First-principles data

DFT-r2SCAN predicts that a neutral Se vacancy (site 2 of 3) in Sn4S5Se3 (space group Pm) (24-atom cell, from the pure elements) (remark: doubtful: it includes the strain energy of another functional's geometry) has a formation energy of 1.43 eV. DFT-PBEsol predicts that a neutral Th-on-Na antisite in Na2ThF6 (space group P-62m) (27-atom cell, from the pure elements) has a formation energy of 4.05 eV.